First-principles data

Formula; Space group; Case; Method; Remark; Result
Ge7C; Amm2; +1.6% biaxial strain in the (001) plane; r2SCAN+D3(BJ); -; "electronic DOS in a window of about ±0.2 eV centered on the Fermi energy 0.104 states/eV per atom; energy difference ΔE with respect to the unstrained lattice 4.682 meV/atom; ⟨σ∥⟩ (tension positive) 2.306 GPa"
orthorhombic BaAsF; #63; under biaxial strain of -1% in the (001) plane; DFT-HSE06; doubtful; electronic DOS in a window of about ±0.2 eV centered on the Fermi energy 0.153 states/eV per atom
rhombohedral Ta2ZnC; #160; -; AM05; -; "electronic DOS in a window of about ±0.2 eV centered on the Fermi energy 0.366 states/eV per atom; Fermi velocity averaged over the Fermi surface 3.047 10⁵ m/s"
hexagonal InZrAg; #194; in the MgZrAg lattice; DFT-HSE06; -; electronic DOS in a window of about ±0.2 eV centered on the Fermi energy 0.545 states/eV per atom
3R-niobium diselenide; -; -; GFN1-xTB (tight binding); doubtful: it relaxed to a cell whose proportions differ from the given one's by over 8%; "electronic DOS in a window of about ±0.2 eV centered on the Fermi energy 1.500 states/eV per atom; Fermi velocity averaged over the Fermi surface 1.227 10⁵ m/s"
tetragonal VMo2B2; #127; -; DFT (LDA); -; electronic DOS in a window of about ±0.2 eV centered on the Fermi energy 0.524 states/eV per atom
hexagonal ZrV2C; #194; -; r2SCAN+SOC; -; electronic DOS in a window of about ±0.2 eV centered on the Fermi energy 1.215 states/eV per atom
tetragonal RhNiCu6; #123; -; DFT-PBEsol; -; "electronic DOS in a window of about ±0.2 eV centered on the Fermi energy 0.737 states/eV per atom; Voigt–Reuss–Hill shear modulus 53.39 GPa; Hill-averaged Young's modulus 146.4 GPa; elastic constant C11 217.9 GPa; elastic constant C12 180.9 GPa; elastic constant C13 171.4 GPa"
monoclinic HfTiSe2Te2; #6; -; r2SCAN+D3(BJ); -; electronic DOS in a window of about ±0.2 eV centered on the Fermi energy 0.279 states/eV per atom
trigonal CoNiW2P4; #164; -; DFT-PBEsol; -; electronic DOS in a window of about ±0.2 eV centered on the Fermi energy 0.316 states/eV per atom
tetragonal Y4CuZn; #123; in the Y4AgZn lattice; r2SCAN+D3(BJ)+SOC; -; electronic DOS in a window of about ±0.2 eV centered on the Fermi energy 1.149 states/eV per atom
rhombohedral TaWMoP3; #146; -; PBEsol+SOC; -; electronic DOS in a window of about ±0.2 eV centered on the Fermi energy 0.492 states/eV per atom
tetragonal ZrZnAg; #129; -; DFT-PBEsol; -; "electronic DOS in a window of about ±0.2 eV centered on the Fermi energy 0.597 states/eV per atom; Voigt–Reuss–Hill shear modulus 37.15 GPa; Hill-averaged Young's modulus 100.2 GPa; elastic constant C11 137.1 GPa; elastic constant C12 83.95 GPa; elastic constant C13 103.1 GPa"
Hf3Cu; P4/mmm; on the lattice of Hf3Pd; LAK; -; "electronic DOS in a window of about ±0.2 eV centered on the Fermi energy 0.955 states/eV per atom; Fermi velocity averaged over the Fermi surface 2.118 10⁵ m/s"
orthorhombic HfW2Si6; #21; -; DFT-HSE06; doubtful: the average over energy may be far from the value at the Fermi level itself, and can even change the other way; electronic DOS in a window of about ±0.2 eV centered on the Fermi energy 0.142 states/eV per atom
cubic TaNbWMo; #216; -; DFT-PBEsol; -; "electronic DOS in a window of about ±0.2 eV centered on the Fermi energy 0.601 states/eV per atom; Fermi velocity averaged over the Fermi surface 7.779 10⁵ m/s"